DFT results

Task: estimate the HSE06 on r²SCAN geometries result for an H atom (neighbours Zn at 1.75 Å (which has 3 O), Zn at 1.76 Å (3 O), In at 2.33 Å (6 O); nearest O at 2.69 and 2.70 Å) at an O vacancy holding one H (charge 0; as H on metal; the missing O was bonded to 1 In and 3 Zn; nearest metals Zn at 1.8 Å, Zn at 1.9 Å, In at 2.1 Å, Zn at 2.3 Å and Zn at 3.4 Å) in underdense amorphous InGaZnO₄ of density 4.75 g/cm³ (remark: a learned potential made the glass; this form is never the stable one in HSE06).
Answer: atomic s spin population ρ_s in the PAW sphere 0.002 electrons